Computed values

| Compound | Space group | Case | Method | Adsorption energy of CO in the RPA [eV] |
|---|---|---|---|---|
| Ru2CaP2 | I4/mmm | (001) slab | RPA, on RPBE's structures | -0.43 |
| Pd4Cu5Al | P-1 | (100) surface | RPA, on RPBE's structures | -0.84 |
| Sr2RhCu | Amm2 | (001) surface, sites: 2 | RPA, on RPBE's structures | -1.64 |
| Nb2TiC2 | C2/c | (11-1) slab | RPA, on RPBE's structures | -1.72 |